Calculated properties

individual Pd adatom on the Ru(0001) slab with all fcc sites occupied by H atoms
functional: r2SCAN+rVV10
nearest H neighbor distance at the minimum-energy binding site: 1.92 Å
adsorption height at the most stable site, measured from the clean surface's topmost atom: 1.17 Å
Bader charge q in the most favorable site: 0.07 e
abs(μ_spin) on the adatom (Hirshfeld, lowest site): 0.00 μB